Computed values

formula	space group	system	theory	E_vac − E_F [eV]
ScHf₈TiN₁₂	C2/m	(011) surface	LDA	3.31
Ir₃AlSi₃	P4₁	(110) surface	GGA-PBEsol	4.86
Th2CAs	P63/mmc	(10-11) surface	r2SCAN+rVV10	3.58
Pt₂GeSi	P2₁/m	(101̄) surface	r²SCAN	5.03
Ti2CN	P4/mmm	(110) surface	r²SCAN	3.47
Ba₂Pd₃Ag₈Cd₆	R3̄m	(011̄2) surface	r²SCAN	3.69
TaFeGe	F4̄3m	(110) surface	r²SCAN	4.38
LaNiSi₂	Cmcm	(110) surface, no spin	LDA	3.06